Simulation summary

MoRuCoSi3 (space group R3m)
functional: optB88-vdW
density of electronic states g(E) within roughly 0.4 eV on either side of the Fermi level: 0.365 states/eV per atom

LaRhGa4SiGe (space group P4mm)
functional: DFT (LDA)
density of electronic states g(E) within roughly 0.4 eV on either side of the Fermi level: 0.339 states/eV per atom
mixing energy relative to LaRhGa4Si2 and LaRhGa4Ge2 in the P4/mmm structure: 0.983 meV per atom

L21 ScNi2Ga, neutral missing nickel atom, supercell of 32 atoms
functional: DFT-HSE06
density of electronic states g(E) within roughly 0.4 eV on either side of the Fermi level: 0.455 states/eV per atom

Al4 Ge1 Pt3 Sr2 (space group P-4m2, No. 115), gallium substituting for germanium, sublattice concentration 1/4
functional: DFT-PBEsol
density of electronic states g(E) within roughly 0.4 eV on either side of the Fermi level: 0.485 states/eV per atom